With TM, we obtain for HfTiB4 (space group P6/mmm) an average DOS within approximately ±0.2 eV of the Fermi level of 0.122 states/eV per atom.

With optPBE-vdW, we obtain for Lu2Ga (space group I4/mmm) an average DOS within approximately ±0.2 eV of the Fermi level of 0.779 states/eV per atom and an average v_F of 3.276 10⁵ m/s.